r2SCAN meta-GGA run on strontium tantalum oxide SrTa2O6 (Pbcn, No. 60), (110) facet finished: surface energy = 1.01 J/m²
BSE on r2SCAN run on olivine-type Na2BeF4 finished: linear dichroism of the Be K edge = 4.93 Mb, depth of the Be K edge's first peak under the conduction band by the Bethe-Salpeter equation = -0.5 eV
r2SCAN meta-GGA run on cubic perovskite KVF3 finished: computed band gap = 2.29 eV
r2SCAN+rVV10 run on copper cadmium gallium telluride CuCd2GaTe4 (I-4, No. 82), (110) facet finished: surface energy = 0.66 J/m²
r2SCAN meta-GGA run on YMoC2 (Pnma) finished: phonon-limited resistivity at 300 K along the best direction in r2SCAN, with any correction for spin-orbit coupling = 36.13 μΩ cm
HSE06 hybrid DFT run on Bi2Sn2S5 (Pnma) finished: computed band gap = 1.24 eV
the Boltzmann equation for a metal (r2SCAN, scaled by Ziman's formula, with PBEsol's spin-orbit correction) run on gallium hafnium nitride GaHf3N2 (P6_3/mmc, No. 194) finished: phonon-limited resistivity at 77 K by Ziman's formula in r2SCAN, with any correction for spin-orbit coupling = 8.55 μΩ cm
r2SCAN+rVV10, from the Fermi surface run on F5 Hg5 O2 (C2/m, No. 12) finished: mean plasma frequency = 2.95 eV
Boltzmann equation in the hybrid HSE06 run on cesium tin arsenide Cs2SnAs2 (Ibam, No. 72), temperature: 300 finished: mean lattice thermal conductivity at 300 K by the Boltzmann equation in HSE06 = 0.65 W/(m K), lattice thermal conductivity in its worst direction at 300 K by the Boltzmann equation in HSE06 = 0.29 W/(m K), ratio of the best direction's lattice thermal conductivity to the worst's at 300 K by the Boltzmann equation in HSE06 = 4.37, mean width of the phonons, as a share of their frequency, at 300 K by the Boltzmann equation in HSE06 = 4.56 %, share of the lattice thermal conductivity that is tunnelling between modes at 300 K by the Boltzmann equation in HSE06 = 10.75 %
r2SCAN meta-GGA run on intermetallic Fe8Co (I4/mmm, No. 139), (211) facet finished: work function = 4.25 eV
r2SCAN meta-GGA run on F1 O7 Ta3 (Cmm2, No. 35), (100) facet finished: surface energy = 0.69 J/m²
r2SCANh, of the electrons alone, at long wavelengths run on La1 N2 O1 Ta1 (Fmmm, No. 69) finished: birefringence = 0.564, refractive index = 3.009